First-principles data

When Ni(acac)2 adsorbed on Al/Ni-terminated NiAl(110) precovered with 11.0 H per nm² (1.64 nm² cell, acac: acetylacetonate) is calculated with rev-vdW-DF2, the shortest Ni_ads–Ni_surf distance is 2.63 angstrom, the shortest adsorbate-to-substrate Ni–Al bond distance is 2.69 angstrom, the shortest adsorbate-to-substrate O–Al bond distance is 1.92 angstrom, the max. C-C bond length (adsorbate) is 1.51 angstrom, the longest Ni-O bond length in the adsorbate is 2.04 angstrom and the longest C-O bond length in the adsorbate is 1.32 angstrom.